[BEEF-vdW] TiLi2 (space group P6/mmm): average volume per atom = 16.6 Å^3/atom